Simulation summary

When an In atom (bonded to 5 O; 3.52 Å from the defect) at an O vacancy (charge +2; the missing O was bonded to 1 Ga and 3 Zn; nearest metals Zn at 1.8 Å, Ga at 2.0 Å, Zn at 2.8 Å, Zn at 2.8 Å and In at 3.5 Å) in amorphous InGaZnO4 with a low mass density of 5.24 g cm⁻³ is calculated with r²SCAN (remark: such values missed their lab check, which had only other elements; a learned potential made the glass; includes a lasting rearrangement of the glass), the indium-115 quadrupolar coupling C_Q is 238 MHz and the electric field gradient asymmetry parameter is 0.72.